DFT-r2SCAN predicts that Hf4Rh5Y [P4/mmm] has an electrons per atom (filled shells, Y 4d) of 2.0, a band centre from the Fermi level (filled shells, Y 4d) of -2.26 eV, an electrons per atom (filled shells, Hf 5d) of 2.8, a band centre from the Fermi level (filled shells, Hf 5d) of -3.34 eV, an electrons per atom (filled shells, Rh 4d) of 8.3 and a band centre from the Fermi level (filled shells, Rh 4d) of -3.25 eV.
DFT-r2SCAN gives Al4InLa2Pt3 [P-4m2] a volume of 20.4 Å³/atom.
DFT-r2SCAN predicts that Ag2AlZn [P2/m] has a nearest neighbours (Ag–Al) of 2.79 Å and a nearest neighbours (Ag–Zn) of 2.79 Å.
DFT-HSE06 gives F2O4SeSr2 [C2/c] a calculated band gap of 6.16 eV.
DFT-r2SCAN gives LaPd9Sr2 [P6_3/mmc] an interband ε2 (3 eV) of 12 and an interband ε2 (5 eV) of 6.4.
r2SCAN+rVV10 gives AlCl4I3 [Pmn2_1] a field gradient Vzz (Al) of 2.92 ×10²¹ V/m², a field gradient's asymmetry (Al) of 0.27, a quadrupole coupling size (Al) of 10.4 MHz and a highest NQR line (Al) of 3.06 MHz.
r2SCAN+rVV10 predicts that Se3SrTe [Pnma] has a calculated least direct gap with spin-orbit coupling of 1.24 eV.
DFT-r2SCAN predicts that Cu2HfSSe2 [C2/m] has a calculated least direct gap with spin-orbit coupling of 0.90 eV.
DFT-r2SCAN predicts that Mo5Cr [Cmmm] has a volume of 15.1 Å³/atom.
DFT-r2SCAN gives Y3MnGa3Ge2 [P-62m] a plasma frequency of 2.02 eV, a rms Fermi velocity of 2.64 ×10⁵ m/s, a resistivity times mean free path of 33.7 ×10⁻¹⁶ Ω m², a lowest plasma frequency of 1.84 eV, a highest plasma frequency of 2.33 eV and a resistivity times mean free path along best axis of 27.3 ×10⁻¹⁶ Ω m².
DFT-r2SCAN gives Ir4MnTi5 [P4/mmm] a states at the Fermi level per eV per atom of its element (Ti 3d) of 0.68, a states at the Fermi level per eV per atom of its element (Mn 3d) of 0.14 and a states at the Fermi level per eV per atom of its element (Ir 5d) of 0.20.
DFT-r2SCAN predicts that LaO7PrZr2 [Imma] has a volume of 14.3 Å³/atom.
r2SCAN+rVV10 shifted to the HSE06 gap predicts that BeBr6GeRb2 [R3] has an onset of direct absorption at 1 per μm of 3.96 eV, a calculated onset above band gap of 0.24 eV, an onset of direct absorption at 10 per μm of 4.16 eV, a direct absorption at 589 nm of 0.00 per μm and an efficiency of an ideal solar cell 0.5 μm thick by direct absorption of 0.0 %.
r2SCAN+U gives Cl6I2Na3U [C2/m] a calculated least direct gap of 0.94 eV and a calculated band gap with spin-orbit coupling of 0.58 eV.
DFT-r2SCAN gives Ga2Ir4NiZn [P4/mmm] an electrons per atom (filled shells, Ga 4s) of 1.2, a band centre from the Fermi level (filled shells, Ga 4s) of -8.09 eV, an electrons per atom (filled shells, Ga 4p) of 2.5 and a band centre from the Fermi level (filled shells, Ga 4p) of -4.86 eV.
DFT-r2SCAN predicts that As2EuZr [R-3m] has a mean Bader basin volume (Eu) of 19.4 Å³, a mean Bader basin volume (Zr) of 14.8 Å³ and a mean Bader basin volume (As) of 30.2 Å³.